Calculations on rutile TiO2 with 1 Zn for Ti and 2 Ta for Ti in 16 formula units (lowest arrangement found, stress-free, space group Cm, the ideal rutile cell's axes a ≤ b) with DFT (PBEsol) (remark: not checked against measurements; the rutile cell can't hold a distortion that may lower it; functionals disagree on how polar it is; undoped rutile TiO2 comes out much too soft; includes local shifts around the defects) yield an average Ti polar off-centering along a of 0.010 angstrom, an average polar displacement of Ti along b of 0.010 angstrom and a mean polar off-centring of titanium along the c axis of 0.040 angstrom.
Calculations on perovskite-type SrTiO3 in which barium replaces 6 of the strontium atoms and zirconium replaces 6 of the titanium atoms in 8 formula units (solid solution modeled by a single SQS, zero applied stress, Cm space group, a ≤ b ≤ c in pseudocubic notation) with DFT-LDA (remark: not checked against measurements; omits the quantum motion that keeps real SrTiO3 non-polar; includes local shifts around the defects) yield an average Ti polar off-centering along a of 0.033 angstrom, an average polar displacement of Ti along b of 0.033 angstrom and a mean polar off-centring of titanium along the c axis of 0.149 angstrom.
Calculations on La/V co-substituted rutile TiO2 (1 La and 1 V per 16 f.u., each replacing one Ti) (lowest-energy configuration found, relaxed to zero stress, space group P1, parent rutile axes with a ≤ b) with DFT (PBEsol) (remark: not checked against measurements; the rutile cell is partly reconstructed; the rutile cell can't hold a distortion that may lower it; undoped rutile TiO2 comes out much too soft; includes local shifts around the defects) yield an average Ti polar off-centering along a of 0.036 angstrom, an average polar displacement of Ti along b of 0.026 angstrom and a mean polar off-centring of titanium along the c axis of 0.027 angstrom.
With DFT-LDA, we obtain for perovskite PbTiO3 with 1 Zr for Ti in 8 formula units (stress-free, space group P4mm, pseudocubic axes a ≤ b ≤ c) (remark: not checked against measurements; functionals give different forms of the perovskite cell; includes local shifts around the defects) an average Ti polar off-centering along a of 0.000 angstrom, an average polar displacement of Ti along b of 0.000 angstrom and a mean polar off-centring of titanium along the c axis of 0.293 angstrom.
Calculations on perovskite-type BaTiO3 in which lanthanum replaces 2 of the barium atoms and scandium replaces 2 of the titanium atoms in 8 formula units (solid solution modeled by a single SQS, zero applied stress, Cm space group, a ≤ b ≤ c in pseudocubic notation) with r2SCAN+rVV10 (remark: not checked against measurements; includes local shifts around the defects) yield an average Ti polar off-centering along a of 0.089 angstrom, an average polar displacement of Ti along b of 0.089 angstrom and a mean polar off-centring of titanium along the c axis of 0.109 angstrom.
Calculations on Be/W co-substituted rutile TiO2 (1 Be and 1 W per 16 f.u., each replacing one Ti) (lowest-energy configuration found, relaxed to zero stress, space group P1, parent rutile axes with a ≤ b) with r2SCAN+rVV10 (remark: not checked against measurements; the rutile cell is partly reconstructed; the rutile cell can't hold a distortion that may lower it; undoped rutile TiO2 comes out much too soft; includes local shifts around the defects) yield an average Ti polar off-centering along a of 0.016 angstrom, an average polar displacement of Ti along b of 0.019 angstrom and a mean polar off-centring of titanium along the c axis of 0.004 angstrom.
Calculations on Na-substituted CaTiO3 perovskite (2 Na replacing Ca, 1 O vacancy, 8-f.u. cell) (most favorable arrangement found, cell and ions relaxed, space group P1, referred to pseudo-cubic axes a ≤ b ≤ c) with DFT-LDA (remark: not checked against measurements; the perovskite cell's tilts and polarity may come from its cation order; includes local shifts around the defects) yield an average Ti polar off-centering along a of 0.032 angstrom, an average polar displacement of Ti along b of 0.066 angstrom and a mean polar off-centring of titanium along the c axis of 0.009 angstrom.
Calculations on rutile-type TiO2 with 1 substitutional Zn on the Ti sublattice and 2 interstitial H per 16-formula-unit cell (lowest-energy configuration found, relaxed to zero stress, space group P1, parent rutile axes with a ≤ b) with DFT (PBEsol) (remark: not checked against measurements; the rutile cell can't hold a distortion that may lower it; functionals disagree on whether it's polar; undoped rutile TiO2 comes out much too soft; includes local shifts around the defects) yield an average Ti polar off-centering along a of 0.000 angstrom, an average polar displacement of Ti along b of 0.001 angstrom and a mean polar off-centring of titanium along the c axis of 0.009 angstrom.
Calculations on perovskite-type BaTiO3 in which strontium replaces 2 of the barium atoms and zirconium replaces 2 of the titanium atoms in 8 formula units (solid solution modeled by a single SQS, zero applied stress, Cm space group, a ≤ b ≤ c in pseudocubic notation) with DFT (PBEsol) (remark: not checked against measurements; includes local shifts around the defects) yield an average Ti polar off-centering along a of 0.068 angstrom, an average polar displacement of Ti along b of 0.068 angstrom and a mean polar off-centring of titanium along the c axis of 0.180 angstrom.
With DFT-LDA, we obtain for perovskite-type SrTiO3 in which neodymium replaces 6 of the strontium atoms and aluminum replaces 6 of the titanium atoms in 8 formula units (one quasi-random cell, stress-free, space group Amm2, pseudocubic axes a ≤ b ≤ c) (remark: not checked against measurements; omits the quantum motion that keeps real SrTiO3 non-polar; includes local shifts around the defects) an average Ti polar off-centering along a of 0.000 angstrom, an average polar displacement of Ti along b of 0.016 angstrom, a mean polar off-centring of titanium along the c axis of 0.016 angstrom and a polarization P from ionic displacements and formal charges of 0.9 μC/cm².
Calculations on Bi/Ta co-substituted anatase TiO2 with 1 Bi and 1 Ta on the Ti sublattice per 16 f.u. (lowest-energy configuration found, zero stress, space group P1, axes of the ideal anatase cell with a ≤ b) with DFT-LDA (remark: not checked against measurements; includes local shifts around the defects) yield an average Ti polar off-centering along a of 0.003 angstrom, an average polar displacement of Ti along b of 0.004 angstrom and a mean polar off-centring of titanium along the c axis of 0.029 angstrom.
With DFT-LDA, we obtain for perovskite CaTiO3 with 4 Bi for Ca and 4 Sc for Ti in 8 formula units (one quasi-random cell, stress-free, space group Cc, pseudocubic axes a ≤ b ≤ c) (remark: not checked against measurements; the perovskite cell's tilts and polarity may come from its cation order; includes local shifts around the defects) an average Ti polar off-centering along a of 0.097 angstrom, an average polar displacement of Ti along b of 0.097 angstrom and a mean polar off-centring of titanium along the c axis of 0.142 angstrom.